First-principles data

formula & system & method & remark & E − E_rutile [meV per formula unit] \\
\hline
cell of 16 TiO₂ units in the α-PbO₂ structure with 1 Ti exchanged for Sr and 2 O for F & lowest-energy configuration found, zero stress & GGA-PBEsol & the same calculation in r2SCAN+rVV10 missed its lab check; the rutile cell can't hold a distortion that may lower it; the α-PbO2-type cell is partly reconstructed; these methods wrongly put other TiO2 phases below rutile; the α-PbO2-type cell's phonons weren't tested & -37.5 \\
anatase cell of 16 TiO₂ units in which lutetium replaces 2 of the titanium atoms and 1 oxygen atom is missing & lowest-energy configuration found, zero stress & GGA-PBEsol & the same calculation in r2SCAN+rVV10 missed its lab check; the rutile cell can't hold a distortion that may lower it; these methods wrongly put other TiO2 phases below rutile & -44.8 \\
cell of 8 TiO₂ units in the α-PbO₂ structure with 1 Ti exchanged for Sc and 1 O for Cl & lowest-energy configuration found, zero stress & r2SCAN+rVV10 & this method missed its lab check; these methods wrongly put other TiO2 phases below rutile; the α-PbO2-type cell's phonons weren't tested & 32.2 \\
α-PbO₂-type (TiO₂)_8 cell with 2 Ti → Si & single quasirandom atomic arrangement, relaxed to σij = 0 & HSE06 on r2SCAN+rVV10 geometries & the same calculation in r2SCAN+rVV10 missed its lab check; these methods wrongly put other TiO2 phases below rutile; the α-PbO2-type cell's phonons weren't tested & 2.9 \\